Calculations on tetragonal Al₂PSb (space group P-4m2) (+1.2% uniaxial strain along [110]) with DFT (PBEsol) yield a mean transverse strain of -0.399 %.